DFT results

the Lu5Ru2O12(11-1) surface (space group No. 12) (outermost layer Lu, subsurface 2 O) was studied in r²SCAN, where its vertical relaxation of surface lutetium (negative towards the centre of the slab) equals -0.20 Å.
A self-localized electron in Zn(NH3)CO3 (space group No. 33) was studied in r²SCAN+rVV10, where its stabilisation energy of the self-trapped state equals 0.23 eV, its E_c − E_t equals 2.70 eV and its lattice deformation energy equals 2.47 eV.
The point defect Al_Zr in Zr3O3N2 (space group No. 8) (Wyckoff position 2a (0.72, 0, 0.87)) was studied in r²SCAN with HSE06 band edges (remark: further charges may be stable), where its zero-phonon line (ZPL) for electron capture at q = 0 equals 3.43 eV, its Franck-Condon shift d_FC for capture of an electron by a center of charge 0 equals 0.89 eV, its mean energy of the phonons coupled to electron capture by a center of charge 0 equals 59 meV, its Huang–Rhys factor S (lower bound, electron capture, q = 0) equals 15.0, its classical ΔE_b for nonradiative electron capture at charge 0 equals 1.81 eV and its PL peak position for radiative electron capture by the 0 charge state equals 2.54 eV.
The point defect In_Ta in B-Ta2O5 (space group No. 15) was studied in HSE (remark: further charges may be stable), where its zero-phonon line (ZPL) for electron capture at q = -1 equals 3.43 eV, its Franck-Condon shift d_FC for capture of an electron by a center of charge -1 equals 1.65 eV, its mean energy of the phonons coupled to electron capture by a center of charge -1 equals 51 meV, its Huang–Rhys factor S (lower bound, electron capture, q = -1) equals 32.6, its classical ΔE_b for nonradiative electron capture at charge -1 equals 0.48 eV and its PL peak position for radiative electron capture by the -1 charge state equals 1.78 eV.